DFT results

monoclinic diarsenic triselenide (#14)
functional: r2SCAN+rVV10
As 4s PDOS per atom integrated over occupied states: 1.8
centre of gravity of the occupied As 4s states with respect to the top of the valence band: -10.29 eV
As 4p PDOS per atom integrated over occupied states: 2.9
Se 4p PDOS per atom integrated over occupied states: 4.3
centre of gravity of the occupied Se 4p states with respect to the top of the valence band: -2.50 eV